{"formula": "K2 N6 Ni1 O12 Sr1", "sg": "No. 202", "case": "neutral vacancy on the K sublattice, 44-atom cell", "xc": "HSE06", "calculated max. energy gap near E_F [eV]": 2.926, "calculated energy separation between the highest filled and lowest empty states [eV]": 0.000, "total spin moment per cell [μB]": 3, "maximum site-projected spin moment [μB]": 1.383}
{"formula": "Sb2 Se2 Te1", "sg": "No. 160", "case": "Si incorporated on the Te sublattice, 14.3% Si", "xc": "PBE0", "remark": "doubtful", "calculated max. energy gap near E_F [eV]": 0.720, "calculated energy separation between the highest filled and lowest empty states [eV]": 0.720}
{"formula": "Cr2 O4 Ti1", "sg": "No. 15", "case": "vanadium incorporated on the Ti sublattice, 1 in 4", "xc": "PBE0", "calculated max. energy gap near E_F [eV]": 3.413, "calculated energy separation between the highest filled and lowest empty states [eV]": 3.413, "total spin moment per cell [μB]": 1, "maximum site-projected spin moment [μB]": 3.166}
{"formula": "ordered In₀.₆Al₀.₄P₀.₂As₀.₈", "sg": "No. 44", "xc": "HSE12", "calculated max. energy gap near E_F [eV]": 1.711, "calculated energy separation between the highest filled and lowest empty states [eV]": 1.711}
{"formula": "SiC", "sg": "P3m1", "case": "Cu substituting for Si (site 5 of 5), 1 in 35", "experiment": "undoped SiC (hexagonal, P63mc): band gap = 3.26 eV", "xc": "HSE06", "remark": "doubtful: the run may have ended in a false, metastable or unconverged electronic or spin state", "calculated max. energy gap near E_F [eV]": 1.161, "calculated energy separation between the highest filled and lowest empty states [eV]": 0.999, "total spin moment per cell [μB]": 1, "maximum site-projected spin moment [μB]": 0.217}
{"formula": "Zn6S5Se", "sg": "C2", "case": "neutral Se-on-S antisite (site 3 of 3), 36-atom cell", "xc": "DD-r2SCANH", "calculated max. energy gap near E_F [eV]": 3.530, "calculated energy separation between the highest filled and lowest empty states [eV]": 3.530}
{"formula": "Hf1 Se4 Te1", "sg": "No. 12", "xc": "r2SCAN+D3(BJ)", "calculated max. energy gap near E_F [eV]": 0.785, "calculated energy separation between the highest filled and lowest empty states [eV]": 0.785}
{"formula": "silver thioarsenate", "sg": "No. 31", "case": "vanadium incorporated on the Ag sublattice (site 2 of 2), 1 in 12", "xc": "HSE06", "calculated max. energy gap near E_F [eV]": 0.718, "calculated energy separation between the highest filled and lowest empty states [eV]": 0.718}